At the r2SCAN level, SrPtGe2Sb in I4mm shows a magnetization M of 0.00 μ_B/atom.

At the r2SCAN level, ZnRu2O4 in Fd-3m shows a magnetization M of 0.29 μ_B/atom.

According to r2SCAN, HfCo6 in P-6m2 has a magnetization M of 1.41 μ_B/atom.

According to r2SCAN, As8P8Te4 in P-1 has a magnetization M of 0.00 μ_B/atom.

According to PBE, YScSeS in R3m has a magnetization M of 0.00 μ_B/atom.

According to r2SCAN, Nb2Rh4ZnGa in P4/mmm has a magnetization M of 0.00 μ_B/atom.

At the r2SCAN+rVV10 level, Ga2HfS4 in P3m1 shows a magnetization M of 0.00 μ_B/atom.

According to r2SCAN+rVV10, Sr2C6(CO3)I2 in Amm2 has a magnetization M of 0.00 μ_B/atom.

At the r2SCAN level, YbIrSb in Pnma shows a magnetization M of 0.09 μ_B/atom.

At the r2SCAN level, Sc2Nb3Si4 in Pnma shows a magnetization M of 0.00 μ_B/atom.

According to r2SCAN+rVV10, ZnCo4S5 in Cmc21 has a magnetization M of 0.00 μ_B/atom.

At the r2SCAN level, K4CuO4 in I-4 shows a magnetization M of 0.00 μ_B/atom.